DFT results

Co3PdFe3 (R3) by r2SCAN => magnetization M 2.01 Bohr magnetons per atom
Eu2STe (#123), uniaxially strained by +2% along [001] by PBE => magnetization M 3.49 Bohr magnetons per atom
Fe3Pt2Co3 (#115), +1% (001) biaxial strain by LAK => magnetization M 1.96 Bohr magnetons per atom
MnRhNiSn (#216), +3% (111) biaxial strain by PBE => magnetization M 1.08 Bohr magnetons per atom [lab value: unstrained MnRhNiSn (L2_1 Heusler, Fm-3m): saturation moment per atom 1.01 μB]
TiNbO4 (#119), uniaxially strained by -0.75% along [100] by PBE => magnetization M 0.11 Bohr magnetons per atom
Rb2InMnF6 (#164) by r2SCAN => magnetization M 0.00 Bohr magnetons per atom
Pb2MnFeO6 (P4/mmm) by PBE => magnetization M 0.65 Bohr magnetons per atom
V3Mn3Sn2 (#187), +1.6% (0001) biaxial strain, out-of-plane dimension fixed by PBEsol => magnetization M 0.40 Bohr magnetons per atom
Mn2VMoO8 (#12) by PBE+U => magnetization M 0.75 Bohr magnetons per atom
MoMn (#123) by r2SCAN => magnetization M 0.00 Bohr magnetons per atom
Sr4VOsO8 (Cmmm) by r2SCAN => magnetization M 0.18 Bohr magnetons per atom
MnZnO2 (#26), -2% (001) biaxial strain by optB88-vdW => magnetization M 1.25 Bohr magnetons per atom
Heusler Co2MnGa (#225) by PBE => magnetization M 1.03 Bohr magnetons per atom [lab value: saturation moment per atom 1.01 μB (L21, spontaneous magnetisation at 4.2 or 5 K)]
Nb3Mo3CoAg (R3) by PBEsol => magnetization M 0.17 Bohr magnetons per atom
RbMnTe2 (#119), +3% (100) biaxial strain, out-of-plane dimension fixed by PBE => magnetization M 1.00 Bohr magnetons per atom
ZnV3O7 (#148) by r2SCAN => magnetization M 0.00 Bohr magnetons per atom
CoZrNb2O8 (#3) by PBE+U => magnetization M 0.25 Bohr magnetons per atom
Na2CuF4 (#14), uniaxially strained by +1% along [010] by PBE => magnetization M 0.14 Bohr magnetons per atom
AuCo4In3 (P-6m2), at 5 GPa by PBE => magnetization M 0.85 Bohr magnetons per atom
antiperovskite Ni2Fe2N (#123) by r2SCAN => magnetization M 1.32 Bohr magnetons per atom
triiron silicide (#194) by optB86b-vdW => magnetization M 1.15 Bohr magnetons per atom [lab value: Fe3Si (D0_3 (AlFe3 type), Fm-3m): saturation moment per atom 1.21 μB (6.5 K)]
manganese selenide (#166), P = 4 GPa by HSE06 => magnetization M 0.00 Bohr magnetons per atom
FePtNi (#156) by SCAN => magnetization M 1.33 Bohr magnetons per atom
CrZrHfN3 (I4mm) by PBE => magnetization M 0.41 Bohr magnetons per atom
Mn2Co (#69) by PBEsol => magnetization M 1.21 Bohr magnetons per atom
tolbachite (copper(II) chloride) by r²SCAN+rVV10 => magnetization M 0.33 Bohr magnetons per atom
PbO-type iron(II) telluride by LDA => magnetization M 1.00 Bohr magnetons per atom
CoBr2 (P-3m1) by LDA => magnetization M 0.94 Bohr magnetons per atom
GdYN2 (#187), P = 5 GPa by revPBE => magnetization M 1.75 Bohr magnetons per atom
Hf2Ti2VSi3 (#6), -1.5% (010) biaxial strain by PBE => magnetization M 0.07 Bohr magnetons per atom
Ti3VO8 (#12) by LDA => magnetization M 0.08 Bohr magnetons per atom
Co2CuAg (#156) by PW91 => magnetization M 0.84 Bohr magnetons per atom